First-principles data

Q: What does r²SCAN give for a C–Te defect pair (C_{i}–Te_{Si}) in diamond cubic Si (charge +2, C1 symmetry, local vibrational mode: the 3rd highest of 5, mostly of atoms other than the defect's C)?
A: The ¹²C→¹³C isotope shift of the harmonic frequency for the defect's C atom is -1.7 cm⁻¹.

Task: estimate the r²SCAN result for a C atom occupying a Si lattice site in low quartz (SiO2) (charge 0, C2 symmetry, local vibrational mode: the 4th highest of 6, in a phonon gap) (remark: its lab check passed, but had no case like this).
Answer: ¹²C→¹³C isotope shift of the harmonic frequency for the defect's C atom -14.2 cm⁻¹

Task: estimate the r²SCAN result for Ti on Hf's site next to interstitial N in monoclinic HfO2 in P21/c (charge +3, C1 symmetry, local vibrational mode: the highest of 2) (remark: its lab check passed, but had no case like this; the structure may be metastable in r2SCAN).
Answer: isotopic shift in harmonic frequency on replacing the defect's ¹⁴N with ¹⁵N -23.5 cm⁻¹

Task: estimate the r²SCAN result for an O–H defect pair (O_{i}–H_{i}) in 4H-SiC (4H polytype, charge +1, Cs symmetry, local vibrational mode: the 7th highest of 7, in a phonon gap) (remark: its lab check passed, but had no case like this).
Answer: isotopic shift in harmonic frequency when the defect's ¹⁶O is replaced by ¹⁸O -9.0 cm⁻¹